DFT results

WGaInO6 [#163] | r2SCAN meta-GGA | quadrupole coupling size (O) 2.68 MHz | highest NQR line (O) 0.715 MHz
ZnMg3 [#63] | r2SCAN meta-GGA | field gradient Vzz (Zn) -3.47 ×10²¹ V/m² | field gradient's asymmetry (Zn) 0.76 | quadrupole coupling size (Zn) 10.2 MHz | highest NQR line (Zn) 2.81 MHz
NiPt2O2(AsO4) [C2/c] | r2SCAN+U | log moment slope with log volume 0.69 | hydrostatic bulk modulus 164 GPa
Ge2SbS3 [P21/m] | HSE06 hybrid DFT | calculated band gap with spin-orbit coupling 0.00 eV
Au5Zn2 [Ibam] | r2SCAN meta-GGA | states at Fermi level with spin-orbit coupling 0.24 per eV per atom
Ni2TaTi3 [#123] | r2SCAN meta-GGA | unscreened plasma energy of free electrons 3.73 eV | least unscreened plasma energy over polarisations 3.08 eV | lowest plasmon 17.06 eV | plasmonic quality −ε1/ε2 at 633 nm 0.31 | sunlight absorbed by an opaque piece 38 % | daylight through a 10 nm film 28 %
Bi3In12Sb [#123] | r2SCAN+rVV10 | width of hyperbolic range 0.00 eV | mean interband ε2 from 800 to 2500 nm 73
TaScO4 [#15] | r2SCAN meta-GGA | formation energy -3.43 eV per atom